Computed values

thallium(I) orthoborate [#176] | DFT (r2SCAN) | ∂E$_g$/∂p -38.4 meV/GPa | theoretical band gap volume deformation potential 0.99 eV | bulk modulus 25.8 GPa
CdBeO$_2$ [#33] | DFT (r2SCAN) | ∂E$_g$/∂p 14.5 meV/GPa | theoretical band gap volume deformation potential -2.22 eV | theoretical dE_g^dir/d ln V -2.26 eV | bulk modulus 153 GPa
PtSi$_{64}$ [#166] | DFT (r2SCAN) | ∂E$_g$/∂p -13.5 meV/GPa | theoretical band gap volume deformation potential 1.31 eV | bulk modulus 97.1 GPa
Ca$_2$YSbO$_6$ [#148] | DFT (r2SCAN) | ∂E$_g$/∂p 64.6 meV/GPa | theoretical band gap volume deformation potential -9.08 eV | theoretical dE_g^dir/d ln V -8.43 eV | bulk modulus 141 GPa
Ba$_2$GeTe$_3$ [#15] | r2SCAN+rVV10 | ∂E$_g$/∂p -43.6 meV/GPa | theoretical band gap volume deformation potential 1.40 eV | theoretical dE_g^dir/d ln V 1.32 eV | bulk modulus 32.1 GPa
BaGeS3 [P21/c] | r2SCAN+rVV10 | ∂E$_g$/∂p -11.2 meV/GPa | theoretical band gap volume deformation potential 0.35 eV | theoretical dE_g^dir/d ln V 0.35 eV | bulk modulus 31.0 GPa
AuRhO$_2$ [#194] | DFT (r2SCAN) | ∂E$_g$/∂p 1.9 meV/GPa | theoretical band gap volume deformation potential -0.34 eV | theoretical dE_g^dir/d ln V -0.79 eV | bulk modulus 182 GPa
SrTeO3 [P21/c] | DFT (r2SCAN) | ∂E$_g$/∂p -25.3 meV/GPa | theoretical band gap volume deformation potential 1.17 eV | theoretical dE_g^dir/d ln V 1.66 eV | bulk modulus 46.4 GPa
MgCr$_2$F$_{12}$ [#2] | r2SCAN+U+rVV10 | ∂E$_g$/∂p -39.9 meV/GPa | theoretical band gap volume deformation potential 0.89 eV | theoretical dE_g^dir/d ln V 1.07 eV | logarithmic volume derivative of the magnetic moment -0.02 | bulk modulus 22.2 GPa
zinc pyroarsenate [#15] | DFT (r2SCAN) | ∂E$_g$/∂p 21.6 meV/GPa | theoretical band gap volume deformation potential -1.20 eV | theoretical dE_g^dir/d ln V -1.20 eV | bulk modulus 55.3 GPa
barium metatantalate [#12] | DFT (r2SCAN) | ∂E$_g$/∂p -7.7 meV/GPa | theoretical band gap volume deformation potential 0.68 eV | theoretical dE_g^dir/d ln V -0.13 eV | bulk modulus 88.3 GPa
CaMo$_2$O$_5$(SeO$_3$)$_2$ [#2] | r2SCAN+rVV10 | ∂E$_g$/∂p -88.3 meV/GPa | theoretical band gap volume deformation potential 3.03 eV | theoretical dE_g^dir/d ln V 2.86 eV | bulk modulus 34.3 GPa
Cs$_2$GeS$_4$ [#12] | r2SCAN+rVV10 | ∂E$_g$/∂p -91.5 meV/GPa | theoretical band gap volume deformation potential 1.66 eV | theoretical dE_g^dir/d ln V 1.56 eV | bulk modulus 18.1 GPa
SrGaMoO$_5$ [#15] | r2SCAN+U | ∂E$_g$/∂p -23.7 meV/GPa | theoretical band gap volume deformation potential 2.66 eV | theoretical dE_g^dir/d ln V -0.10 eV | logarithmic volume derivative of the magnetic moment 0.06 | bulk modulus 112 GPa
CaLa$_2$S$_2$F$_4$ [#139] | DFT (r2SCAN) | ∂E$_g$/∂p -18.0 meV/GPa | theoretical band gap volume deformation potential 1.71 eV | theoretical dE_g^dir/d ln V 1.71 eV | bulk modulus 94.8 GPa
Ca(AsF$_6$)F [#2] | DFT (r2SCAN) | ∂E$_g$/∂p 20.1 meV/GPa | theoretical band gap volume deformation potential -0.81 eV | theoretical dE_g^dir/d ln V -0.80 eV | bulk modulus 40.1 GPa
In$_2$GaAlTe$_4$ [#5] | r2SCAN+rVV10 | ∂E$_g$/∂p -205 meV/GPa | theoretical band gap volume deformation potential 4.62 eV | theoretical dE_g^dir/d ln V 4.68 eV | bulk modulus 22.6 GPa
MgMn$_2$(BO$_3$)$_2$ [#148] | r2SCAN+U | ∂E$_g$/∂p 25.2 meV/GPa | theoretical band gap volume deformation potential -3.31 eV | theoretical dE_g^dir/d ln V -2.73 eV | logarithmic volume derivative of the magnetic moment 0.10 | bulk modulus 131 GPa
RbSb [#19] | r2SCAN+rVV10 | ∂E$_g$/∂p 64.4 meV/GPa | theoretical band gap volume deformation potential -0.95 eV | theoretical dE_g^dir/d ln V -0.95 eV | bulk modulus 14.7 GPa
Na$_5$Fe$_3$F$_{14}$ [#14] | r2SCAN+U | ∂E$_g$/∂p -16.5 meV/GPa | theoretical band gap volume deformation potential 0.72 eV | theoretical dE_g^dir/d ln V 0.72 eV | logarithmic volume derivative of the magnetic moment 0.00 | bulk modulus 43.5 GPa
C$_2$H$_3$BF$_4$LiN [#14] | r2SCAN+rVV10 | ∂E$_g$/∂p -41.8 meV/GPa | theoretical band gap volume deformation potential 0.52 eV | theoretical dE_g^dir/d ln V 0.64 eV | bulk modulus 12.4 GPa
BaNd$_2$Ti$_3$O$_{10}$ [#63] | DFT (r2SCAN) (remark: 4f levels left out) | ∂E$_g$/∂p 1.4 meV/GPa | theoretical band gap volume deformation potential -0.20 eV | theoretical dE_g^dir/d ln V -0.14 eV | bulk modulus 138 GPa
SrBON [P21/c] | DFT (r2SCAN) | ∂E$_g$/∂p 65.9 meV/GPa | theoretical band gap volume deformation potential -5.09 eV | theoretical dE_g^dir/d ln V -5.09 eV | bulk modulus 77.4 GPa
C$_{26}$H$_{20}$O$_4$ [#2] | r2SCAN+rVV10 | ∂E$_g$/∂p -151 meV/GPa | theoretical band gap volume deformation potential 1.75 eV | theoretical dE_g^dir/d ln V 1.68 eV | bulk modulus 11.6 GPa